{"compound": "MFM capacitor at V = 0 (film: Pca21 ZrO₂ (001), both electrodes: Ru (0001))", "system": "8 cation planes thick, hcp Ru strained to fit the film, abrupt single-domain model, polarization counted from cubic fluorite, polarized from bottom to top, with one O moved from the film's outermost layer into the electrode at the bottom interface, one per 80 Å², neutral cell", "method": "r2SCAN+rVV10", "remark": "not checked against measurements; the electrode is strained by up to 5.5%", "nearest Zr-to-vacancy distance (relaxed) [Å]": 2.17, "nearest Ru-to-vacancy distance (relaxed) [Å]": 1.94, "nearest O-to-vacancy distance (relaxed) [Å]": 2.10, "optimised nearest-neighbour separation of the displaced oxygen from ruthenium [Å]": 1.99, "distance from the moved O to the nearest O (after relaxation) [Å]": 2.35}